Formula & Symmetry & Case & Method & Formation energy [eV] \\
\hline
V$_{5}$Cr & #65 & neutral vanadium-on-chromium antisite, 24-atom cell, Cr-rich growth conditions & GGA-PBEsol & 0.2 \\